Relaxed structures from a DFT study of an N vacancy near the interface of HfO2 on GaN(0001)

They can include metastable forms and reference structures, such as a clean host or a free molecule. Learned potentials proposed many of the starting structures, and made any amorphous part.

A periodic cell (Ga150H8Hf72N149O146, net moment 1 μB), relaxed in HSE06:
525
Lattice="11.037 11.47 0 -11.92 11.47 0 0.3635 -0.1144 23.3649" pbc="T T T"
N -2.543 2.578 0.076
N 2.572 3.948 0.085
N -0.529 4.7 0.129
N -6.588 6.376 0.12
N 4.874 6.381 0.14
N 1.825 7.003 0.132
N -1.229 7.861 0.105
N -10.487 10.238 0.118
N 0.989 10.236 0.129
N -5.2 11.882 0.09
N 6.267 11.875 0.092
N -2.972 14.063 0.092
N -6.145 14.837 0.084
N 5.333 14.832 0.083
N 2.123 15.438 0.118
N -1.676 19.33 0.102
N 0.562 1.566 0.182
N -4.477 8.626 0.216
N 6.987 8.622 0.219
N -7.31 9.334 0.221
N 4.151 9.323 0.243
N 0.124 13.043 0.199
N -0.949 16.184 0.162
N 1.394 18.486 0.151
N -3.478 5.626 0.275
N -2.151 10.913 0.344
N 9.321 10.908 0.336
N -3.924 17.102 0.287
N -8.253 12.431 0.361
N 3.218 12.436 0.372
Ga 4.367 4.559 0.716
Ga 1.245 5.223 0.746
Ga 0.556 8.407 0.709
Ga -2.659 9.064 0.74
Ga 3.93 16.029 0.721
Ga 0.107 19.887 0.707
Ga -3.111 20.531 0.73
Ga -0.759 2.885 0.808
Ga -1.652 6.096 0.823
Ga -8.683 10.581 0.767
Ga 2.789 10.585 0.779
Ga -3.436 12.305 0.794
Ga 8.032 12.295 0.791
Ga -1.19 14.37 0.83
Ga -4.377 15.25 0.785
Ga 7.102 15.244 0.779
Ga 0.815 16.722 0.805
Ga -2.095 17.57 0.834
Ga -4.85 6.851 0.949
Ga 3.527 7.587 0.914
Ga -5.637 10.068 0.85
Ga 5.828 10.064 0.858
Ga -6.532 13.086 0.873
Ga 4.943 13.083 0.877
Ga -9.68 13.65 0.883
Ga 1.8 13.662 0.902
Ga 3.114 19.068 0.895
Ga 6.613 6.85 0.964
Ga -0.339 11.371 1.001
Ga -0.784 22.836 0.989
N 4.437 4.569 2.718
N 1.332 5.232 2.687
N 0.529 8.36 2.729
N -2.583 9.119 2.742
N 4 16.039 2.721
N 0.065 19.852 2.711
N -3.05 20.592 2.731
N -0.817 2.973 2.776
N -3.906 3.807 2.753
N -1.702 6.093 2.777
N -5.646 9.967 2.804
N 5.81 9.962 2.809
N -8.748 10.652 2.76
N 2.726 10.663 2.768
N -3.449 12.224 2.76
N 8.016 12.215 2.756
N -6.542 13.003 2.805
N 4.933 13.005 2.809
N -9.655 13.699 2.819
N 1.824 13.723 2.837
N -1.245 14.464 2.798
N -4.35 15.278 2.759
N 0.909 16.781 2.767
N -2.156 17.563 2.789
N 3.135 19.082 2.822
N -4.814 6.85 2.852
N 6.636 6.847 2.869
N 3.523 7.599 2.857
N -0.371 11.399 2.896
N -0.822 22.867 2.885
Ga 2.692 4.029 3.377
Ga -0.412 4.771 3.385
Ga -3.458 5.581 3.427
Ga 1.747 6.986 3.412
Ga -1.235 7.878 3.402
Ga -4.339 8.657 3.417
Ga 7.118 8.657 3.421
Ga -7.417 9.408 3.405
Ga 4.038 9.405 3.416
Ga 0.987 10.12 3.432
Ga -2.166 10.903 3.42
Ga 9.302 10.899 3.413
Ga -5.207 11.737 3.43
Ga 6.26 11.731 3.434
Ga -8.311 12.434 3.403
Ga 3.164 12.445 3.413
Ga -3.022 14 3.414
Ga 8.45 13.989 3.407
Ga -6.13 14.801 3.394
Ga 5.353 14.8 3.394
Ga 2.251 15.525 3.405
Ga -0.843 16.265 3.415
Ga -3.916 17.054 3.436
Ga 4.447 17.798 3.43
Ga 1.352 18.568 3.4
Ga -1.702 19.356 3.386
Ga 0.54 21.597 3.424
Ga 0.499 1.731 3.452
Ga 4.853 6.331 3.453
Ga 0.062 13.208 3.469
N 2.705 4.061 5.338
N 0.497 1.754 5.393
N -0.398 4.804 5.35
N -3.452 5.6 5.379
N 4.828 6.395 5.402
N -1.167 7.882 5.376
N -4.315 8.645 5.374
N 7.124 8.648 5.377
N -7.42 9.402 5.364
N 4.052 9.431 5.369
N 0.969 10.172 5.382
N -2.147 10.923 5.374
N 9.323 10.921 5.368
N -5.215 11.711 5.373
N 6.263 11.714 5.376
N -8.318 12.458 5.355
N 3.165 12.474 5.364
N 0.056 13.233 5.408
N -3.025 13.998 5.378
N 8.459 13.995 5.371
N -6.125 14.791 5.35
N 5.369 14.787 5.35
N 2.264 15.54 5.365
N -0.839 16.289 5.38
N -3.936 17.071 5.388
N 4.476 17.826 5.376
N 1.372 18.581 5.364
N -1.708 19.353 5.357
N 0.516 21.623 5.379
Ga 1.382 5.391 5.873
Ga 2.271 2.268 5.973
Ga -0.815 3.035 6.024
Ga -3.896 3.81 5.992
Ga 4.46 4.587 5.989
Ga -1.679 6.11 6.004
Ga -4.791 6.871 6.006
Ga 6.638 6.881 6.014
Ga -2.542 9.139 6.026
Ga 8.887 9.145 6.024
Ga -5.654 9.917 5.998
Ga 5.813 9.928 6.008
Ga -8.75 10.672 5.992
Ga 2.73 10.695 6.005
Ga -0.381 11.436 6.001
Ga 11.095 11.43 5.99
Ga -3.455 12.205 6.016
Ga 8.024 12.208 6.013
Ga -6.55 12.986 5.965
Ga 4.936 12.99 5.972
Ga 1.835 13.745 5.984
Ga -1.264 14.512 6.034
Ga -4.354 15.277 5.997
Ga 4.035 16.045 5.991
Ga 0.929 16.803 6.007
Ga -2.156 17.576 6.01
Ga 3.143 19.097 5.997
Ga 0.051 19.848 6.015
Ga 3.482 7.703 6.064
Ga 0.635 8.377 6.06
N 2.279 2.279 7.916
N 4.489 4.578 7.931
N 1.389 5.372 7.894
N -5.672 9.913 7.947
N -8.76 10.681 7.94
N 11.096 11.455 7.944
N -6.536 12.968 7.906
N 4.946 12.972 7.912
N 1.838 13.746 7.93
N -4.338 15.271 7.95
N 7.147 15.275 7.944
N 4.048 16.046 7.934
N -0.802 3.054 7.996
N -1.699 6.109 7.967
N -4.799 6.876 7.967
N 6.673 6.878 7.973
N 3.595 7.641 8.021
N 0.489 8.395 8.016
N -2.58 9.157 7.982
N 8.891 9.158 7.981
N 5.806 9.921 7.958
N 2.722 10.688 7.954
N -0.38 11.458 7.954
N -3.451 12.195 7.969
N 8.03 12.2 7.967
N -1.252 14.52 8.007
N 0.936 16.807 7.975
N -2.148 17.575 7.974
N 3.138 19.099 7.96
N 0.044 19.855 7.974
Ga 2.717 4.069 8.512
Ga -8.302 12.478 8.529
Ga 3.181 12.483 8.542
Ga -6.118 14.747 8.531
Ga 5.369 14.751 8.532
Ga 2.286 15.525 8.543
Ga 0.534 1.754 8.583
Ga -0.367 4.86 8.602
Ga -3.471 5.599 8.579
Ga 4.911 6.356 8.607
Ga 1.825 7.131 8.617
Ga -1.281 7.885 8.648
Ga -4.349 8.664 8.629
Ga 7.125 8.666 8.637
Ga -7.433 9.413 8.589
Ga 4.052 9.43 8.617
Ga 0.947 10.197 8.578
Ga -2.122 10.93 8.638
Ga 9.355 10.931 8.633
Ga -5.23 11.689 8.58
Ga 6.254 11.696 8.586
Ga 0.091 13.226 8.594
Ga -3.031 13.978 8.582
Ga 8.456 13.983 8.576
Ga -0.829 16.32 8.635
Ga -3.921 17.068 8.582
Ga 4.467 17.83 8.591
Ga 1.378 18.594 8.602
Ga -1.725 19.354 8.642
Ga 0.501 21.655 8.557
N 2.755 4.048 10.457
N -3.496 5.592 10.529
N -7.449 9.421 10.545
N 0.939 10.207 10.51
N -5.222 11.674 10.525
N 6.26 11.678 10.532
N -8.28 12.485 10.453
N 3.203 12.488 10.466
N 8.453 13.96 10.547
N -6.109 14.727 10.457
N 5.376 14.73 10.459
N 2.321 15.513 10.48
N -3.942 17.061 10.534
N 0.495 21.671 10.492
N 0.565 1.768 10.556
N -0.368 4.862 10.623
N 4.881 6.356 10.572
N 1.798 7.12 10.599
N -1.29 7.885 10.607
N -4.362 8.679 10.583
N 7.115 8.68 10.59
N 4.032 9.428 10.568
N -2.099 10.939 10.602
N 9.38 10.939 10.597
N 0.124 13.24 10.568
N -3.031 13.957 10.553
N -0.818 16.33 10.646
N 4.439 17.83 10.557
N 1.357 18.591 10.585
N -1.732 19.354 10.6
Ga -4.375 15.258 11.049
Ga 7.11 15.26 11.048
Ga 2.367 2.277 11.109
Ga -0.802 3.035 11.056
Ga 4.518 4.529 11.111
Ga 1.466 5.284 11.131
Ga -4.809 6.896 11.141
Ga 6.669 6.896 11.15
Ga 0.469 8.456 11.121
Ga -8.772 10.724 11.076
Ga 2.709 10.73 11.092
Ga 1.927 13.746 11.126
Ga -1.249 14.502 11.068
Ga 4.084 16.003 11.112
Ga 1.024 16.755 11.127
Ga 0.028 19.923 11.114
Ga 3.568 7.661 11.192
Ga 11.14 11.454 11.243
Ga -3.48 12.141 11.16
Ga 8.005 12.145 11.159
Ga -6.527 12.963 11.155
Ga 4.957 12.968 11.164
Ga 3.124 19.13 11.184
Ga -1.771 6.123 11.288
Ga -2.601 9.162 11.338
Ga 8.881 9.164 11.335
Ga -5.707 9.942 11.261
Ga 5.777 9.947 11.272
Ga -0.342 11.456 11.255
Ga -2.218 17.595 11.293
O -0.881 2.796 12.908
O 2.052 5.273 12.943
H -2.63 9.256 12.893
H 8.857 9.258 12.891
O -8.976 11.032 12.859
O 2.501 11.038 12.873
O -1.325 14.26 12.918
O -4.41 15.154 12.92
O 7.073 15.153 12.918
O -7.131 15.695 12.939
O 4.352 15.695 12.939
O 1.608 16.743 12.94
O 2.495 2.402 13.006
O -5.069 6.891 12.983
O 6.409 6.896 12.992
O 0.636 8.634 12.995
O -6.556 12.744 12.957
O 4.925 12.745 12.965
O 2.055 13.875 13.021
O 0.193 20.101 12.987
O 0.334 0.088 13.114
O -2.202 6.238 13.065
O 3.394 7.87 13.079
O -5.831 9.921 13.121
O 5.653 9.926 13.132
O -0.11 11.558 13.126
O -3.614 12.082 13.082
O 7.869 12.083 13.082
O -2.651 17.718 13.068
O 2.952 19.336 13.07
Hf 1.538 7.053 13.892
Hf -3.109 13.941 13.893
Hf 8.376 13.941 13.89
Hf 1.094 18.522 13.888
Hf 0.695 1.936 13.973
Hf 0.252 13.406 13.984
Hf -5.052 5.095 14.083
Hf -5.495 16.567 14.084
Hf -6.338 8.037 14.176
Hf 5.141 8.039 14.187
Hf -8.003 12.297 14.164
Hf 3.478 12.3 14.173
Hf 3.334 4.344 14.331
Hf -10.251 10.207 14.328
Hf 1.229 10.208 14.338
Hf 2.89 15.813 14.326
O 4.699 6.034 14.611
Hf -4.602 11.087 14.608
Hf 6.879 11.089 14.609
O 4.259 17.503 14.608
O -0.034 5.997 14.691
O -0.479 17.466 14.691
O -2.484 4.097 15.044
Hf -2.045 6.187 15.002
O -4.668 9.013 14.981
O 6.807 9.014 14.994
O -2.926 15.568 15.045
Hf -2.489 17.663 15.004
O -10.044 12.284 15.139
O 1.436 12.285 15.15
O 1.48 3.419 15.19
O -8.399 10.462 15.164
O 3.082 10.463 15.174
O 1.036 14.888 15.2
O -1.018 1.834 15.351
O 2.416 5.919 15.424
O -1.461 13.309 15.36
O -7.949 14.002 15.447
O 1.974 17.384 15.418
O 1.449 8.289 15.478
O -6.352 11.853 15.543
O -4.181 13.178 15.491
O 7.302 13.181 15.493
O 3.531 14.006 15.451
O 1.01 19.76 15.468
O -4.043 6.289 15.554
O 5.131 11.856 15.55
O -4.487 17.756 15.555
O -0.153 10.17 15.799
O -5.898 15.558 15.775
O 5.585 15.559 15.777
O -0.593 21.637 15.794
O -2.942 10.741 15.868
O 8.535 10.74 15.87
O -7.192 8.382 16.101
O 4.284 8.385 16.112
O -1.792 7.946 16.223
O -2.234 19.418 16.225
Hf 0.699 4.954 16.327
Hf 0.255 16.428 16.329
Hf -3.641 8.874 16.659
Hf 7.838 8.877 16.67
Hf -1.204 11.657 16.677
Hf 10.276 11.652 16.67
Hf -5.902 13.691 16.693
Hf 5.582 13.696 16.698
Hf -2.098 3.144 16.889
O -1.495 5.266 16.856
Hf -7.29 10.384 16.854
Hf 4.193 10.392 16.863
Hf -2.539 14.617 16.891
O -1.944 16.746 16.859
Hf 2.981 7.13 17.004
Hf -9.394 13.685 17.038
Hf 2.089 13.69 17.04
Hf 2.541 18.595 16.997
O -5.252 10.16 17.148
Hf -0.005 8.591 17.168
O 6.227 10.162 17.161
Hf -0.441 20.057 17.166
O 4.659 5.868 17.313
O 4.216 17.335 17.312
O 2.436 4.349 17.354
Hf -4.795 5.461 17.409
O 1.991 15.82 17.359
Hf -5.235 16.93 17.407
O 0.846 1.204 17.542
O 0.727 6.6 17.507
O 0.402 12.695 17.545
O 0.306 18.077 17.489
O -0.095 3.603 17.602
O -4.371 14.92 17.566
O 7.107 14.92 17.57
O -0.549 15.1 17.63
O -8.369 11.988 17.703
O 3.107 11.993 17.713
O -4.558 7.5 17.886
O 6.918 7.497 17.89
O 2.057 8.896 17.866
O 1.628 20.37 17.856
O -2.112 12.919 18.032
O 9.366 12.914 18.027
O -7.492 14.294 18.096
O 3.989 14.3 18.1
O -0.849 10.205 18.186
O -1.303 21.665 18.181
O -5.8 12.39 18.348
O 5.673 12.39 18.352
O -3.281 9.578 18.672
O 8.188 9.571 18.684
Hf 3.837 4.731 18.789
O -3.066 5.795 18.822
Hf 3.39 16.207 18.797
O -3.512 17.265 18.836
Hf -1.099 5.627 18.859
O -7.064 9.857 18.854
O 4.41 9.855 18.86
Hf -1.549 17.084 18.867
O 3.07 6.716 19.073
O -1.051 7.652 19.12
O 2.627 18.188 19.067
O -1.451 19.108 19.121
Hf 0.049 2.256 19.186
Hf -5.101 10.565 19.169
Hf 6.371 10.567 19.182
Hf -0.388 13.735 19.197
O -6.045 16.306 19.237
O 5.429 16.317 19.241
O 2.132 2.727 19.314
O 1.694 14.21 19.33
O -1.396 3.724 19.636
Hf -7.579 12.611 19.607
Hf 3.9 12.629 19.615
Hf -3.57 7.59 19.708
Hf -8.624 8.912 19.715
Hf 2.845 8.924 19.722
O -1.844 15.186 19.66
Hf -4.038 19.056 19.723
Hf -1.831 10.476 19.952
Hf 9.644 10.471 19.951
O -0.072 0.552 20.298
O -0.514 12.031 20.308
O -5.044 8.909 20.433
O 6.422 8.908 20.45
O -9.152 10.685 20.37
O 2.323 10.693 20.382
O -3.557 11.634 20.435
O 7.918 11.634 20.441
O -6.2 11.529 20.741
O 5.275 11.539 20.747
O -6.368 13.967 20.692
O 5.114 13.978 20.694
O 1.359 5.107 20.761
O 1.342 7.883 20.844
O 0.922 16.588 20.784
O 3.907 4.7 20.941
O 0.917 19.36 20.861
O -2.443 8.739 20.994
O 3.468 16.174 20.953
O -2.883 20.193 20.986
O -1.412 5.897 21.068
O -7.473 7.916 21.131
O 3.989 7.927 21.138
Hf -5.758 15.865 21.144
Hf 5.72 15.881 21.149
O -1.855 17.361 21.078
O -4.587 6.459 21.18
O -5.053 17.922 21.19
O 0.2 2.836 21.283
Hf -0.645 7.83 21.302
O -0.329 9.868 21.26
O -8.965 12.933 21.316
O 2.513 12.943 21.33
O -0.237 14.312 21.3
O -3.986 14.874 21.282
O 7.493 14.885 21.276
Hf -1.078 19.291 21.294
O -0.775 21.331 21.256
Hf 2.148 3.329 21.411
Hf 2.634 6.432 21.419
Hf 1.706 14.811 21.433
Hf 2.2 17.907 21.445
Hf -4.822 12.802 21.503
Hf 6.655 12.812 21.51
Hf -10.484 11.403 21.615
Hf 0.992 11.414 21.627
Hf -1.478 3.919 21.668
Hf -1.917 15.388 21.687
Hf -5.695 8.018 22.067
Hf 5.762 8.014 22.083
H -3.216 5.747 22.65
H -1.679 10.789 22.7
H 9.793 10.79 22.693
H -7.937 12.418 22.709
H 3.53 12.425 22.721
H -3.664 17.226 22.663
